{"formula": "ordered In0.375Ga0.625Se", "sg": "P3m1", "xc": "optB86b-vdW", "computed maximum gap around the Fermi energy [eV]": 0.482, "computed electronic gap between occupied and empty levels [eV]": 0.482}